Formula & Symmetry & Case & Functional & Density of states within about 0.2 eV of the Fermi level [states/eV per atom] \\
\hline
NiSi2 & Fm-3m & (111) surface, 15.6 Å film & DFT (LDA) & 0.323 \\